Calculated properties

crystal	space group	case	theory	remark	result	measured
tetragonal Co2Sr2O5	P4/mmm, tetragonal	point defect N_O (site 2 of 2), doped with 5% nitrogen	DFT (PBEsol)	-	density of electronic states g(E) within roughly 0.4 eV on either side of the Fermi level 0.580 states/eV per atom; spin polarisation near the Fermi level -68.60 %; total magnetic moment per cell 21.51 Bohr magnetons; largest single-site spin moment (m_max) 2.237 Bohr magnetons	-
monoclinic Zr5HfN6	P2/m, monoclinic	-	r2SCAN meta-GGA	-	density of electronic states g(E) within roughly 0.4 eV on either side of the Fermi level 0.311 states/eV per atom	-
trigonal GaIn2As2Sb	P-3m1, trigonal	neutral point defect V_Sb, biaxially strained by -0.8% in the (0001) plane (ordered-cell indices), supercell of 24 atoms	DFT (PBE)	-	density of electronic states g(E) within roughly 0.4 eV on either side of the Fermi level 0.441 states/eV per atom	-
Ag	-	point defect Pd_Ag, on 1 of 27 sublattice sites	DFT-LDA	doubtful	density of electronic states g(E) within roughly 0.4 eV on either side of the Fermi level 0.328 states/eV per atom	-
hexagonal Co3Ir	P-6m2, hexagonal	-	r2SCAN meta-GGA	-	density of electronic states g(E) within roughly 0.4 eV on either side of the Fermi level 0.904 states/eV per atom; spin polarisation near the Fermi level -49.00 %; largest single-site spin moment (m_max) 1.965 Bohr magnetons	-
AgTaS3	Cmcm	-	DFT (PBEsol)	-	density of electronic states g(E) within roughly 0.4 eV on either side of the Fermi level 0.064 states/eV per atom	-
Hf2TiNb3N6	P3m1	-	r2SCAN meta-GGA	-	density of electronic states g(E) within roughly 0.4 eV on either side of the Fermi level 0.296 states/eV per atom	-
zinc-blende TaC	-	-	DFT (PBEsol)	-	density of electronic states g(E) within roughly 0.4 eV on either side of the Fermi level 0.369 states/eV per atom; Voigt–Reuss–Hill shear modulus 79.61 GPa; Hill-averaged Young's modulus 214.9 GPa; elastic stiffness coefficient c11 337.4 GPa; elastic stiffness coefficient c12 188.6 GPa; elastic stiffness coefficient c44 83.29 GPa	TaC (Fm-3m): shear modulus = 221 GPa, Young's modulus = 579 GPa